r2SCAN predicts that Hf$_{4}$SiP(101) surface [P4/mcc] (4.0 Å film) has a surface energy σ of 2.12 J m⁻².
PBEsol predicts that InAl$_{2}$As$_{3}$(100) surface [Cmc2$_{1}$] (12.3 Å film) has a surface energy σ of 0.70 J m⁻².
PBEsol predicts that the (100) surface of BaRu2BP [I4mm] (4.0 Å film) has a surface energy σ of 1.80 J m⁻².
HSE06 predicts that the (100) surface of Ru3Ga2Al [Cmmm] (4.2 Å film) (remark: doubtful: it includes the strain energy of another functional's geometry) has a surface energy σ of 2.27 J m⁻².
r2SCAN predicts that the (100) surface of CoPt [P4/nmm] (10.7 Å film) has a surface energy σ of 2.05 J m⁻².
HSE12s predicts that TiNb$_{3}$C$_{2}$P$_{2}$(11-20) surface [P3m1] (4.9 Å film) (remark: doubtful: it includes the strain energy of another functional's geometry) has a surface energy σ of 2.67 J m⁻².
HSE06 gives Ta$_{2}$PdAl$_{3}$(10-10) surface [P6$_{3}$/mmc] (4.5 Å film) (remark: doubtful: it includes the strain energy of another functional's geometry) a surface energy σ of 2.34 J m⁻².
PBEsol gives K$_{2}$PbSSe(010) surface [P2$_{1}$/m] (10.8 Å film) a surface energy σ of 0.23 J m⁻².
HSE06 gives Y$_{3}$Cu$_{4}$Zn$_{2}$(010) surface [C2/m] (4.3 Å film) (remark: doubtful: it includes the strain energy of another functional's geometry) a surface energy σ of 1.20 J m⁻².
PBEsol predicts that LaIrSbO(100) surface [P4/nmm] (10.5 Å film) has a surface energy σ of 1.10 J m⁻².
SOGGA predicts that the (0001) surface of RhPt3Sb8 [R-3] (11.1 Å film) has a surface energy σ of 1.17 J m⁻².
HSE06 gives Ba$_{2}$ZnAl$_{2}$(010) surface [Immm] (13.7 Å film) (remark: doubtful: it includes the strain energy of another functional's geometry) a surface energy σ of 0.69 J m⁻².